DFT results

According to DD-r²SCAN, the (Zr(Si) + V(Si)) complex in low quartz (SiO2) (net spin 0 μB at charge 0 and 1 μB at charge -1) (remark: a lower electronic state was found; one vibration describes it poorly; such values missed their lab check) has a Huang-Rhys parameter for charge state 0, from the relaxed geometry of charge state -1 of 76, a ħω_eff, charge state q = 0, along the 0/-1 configuration coordinate of 42 meV, a Huang-Rhys parameter for charge state -1, from the relaxed geometry of charge state 0 of 220 and a ħω_eff, charge state q = -1, along the 0/-1 configuration coordinate of 26 meV.
At the DD-r²SCAN level, the (V(Hf) + H(i)) complex in m-HfO2 (net spin 0 μB at charge -1 and 1 μB at charge -2, in a metastable form at charge -2) (remark: one charge is never the lowest (negative U); one vibration describes it poorly; from an extrapolated curve; such values missed their lab check) shows a Huang-Rhys parameter for charge state -1, from the relaxed geometry of charge state -2 of 36.